Calculated properties

compound & space group & system & method & remark & result \\
\hline
RbTlHfF6 & P312 & - & DFT (PBEsol) & - & shear modulus (Hill average) 6.35 GPa; Young's modulus (Hill average) 16.88 GPa; elastic constant C11 37.70 GPa; elastic constant C12 26.34 GPa; elastic constant C13 10.11 GPa \\
NbW2Mo2C5 & P3m1 & - & SCAN & - & formation energy -0.1 eV per atom \\
B5N2P2As & I-4m2, No. 119 & -1% uniaxial strain along [001] & MACE-MPA-0 (machine-learned potential) & - & energy relative to the unstrained cell 0.507 meV/atom; uniaxial stress, positive in tension -1.698 GPa \\
Sc2Zr2CoNiZn2 & I4mm, No. 107 & at 4 GPa & WC & doubtful: the average over energy may be far from the value at the Fermi level itself, and can even change the other way & density of states within about 0.2 eV of the Fermi level 0.825 states/eV per atom \\
La2PtAl3 & R-3m, No. 166 & - & HSE06 hybrid DFT & without LO-TO splitting & highest zone-center phonon 305 cm⁻¹ \\
BaSrMgP2 & Cmc21 & - & DFT (PBEsol) & without LO-TO splitting & highest zone-center phonon 312 cm⁻¹ \\
CuInSnTe4 & I-4 & - & r2SCAN meta-GGA & - & lowest optical phonon at the zone centre (negative if imaginary) 50.64 cm⁻¹ \\
AuCd-type MoPt & - & +1.2% shear strain between [010] and [001] & HISS & - & lowest optical phonon at the zone centre (negative if imaginary) 104.5 cm⁻¹ \\